First-principles data

1. BaMgTe2O7 (Ama2): r2SCAN energy difference ΔE (non-polar reference minus polar structure) 180 meV/atom
2. NaNO2 (Imm2): r2SCAN energy difference ΔE (non-polar reference minus polar structure) 1253 meV/atom
3. orthorhombic Cu2Se4SiZn (Pmn21): r2SCAN energy difference ΔE (non-polar reference minus polar structure) 256 meV/atom
4. monoclinic IrP3Si3 (P21): r2SCAN energy difference ΔE (non-polar reference minus polar structure) 491 meV/atom